BaCaTi2O6 [Amm2], fixed BaSrTi2O6 cell by r²SCAN → hole mass (harmonic mean over directions) 1.253 m_e